First-principles data

1. ZrSb2 (space group Pnnm), (010) surface, ending in Sb over Sb and 2 Zr: DFT-r2SCAN work function 4.36 eV
2. hexagonal TiTaGaC (titanium tantalum gallium carbide) (space group P6_3mc, #186), (10-11) surface, top layer half a plane of C, then Ga and Ta: DFT-r2SCAN work function 4.51 eV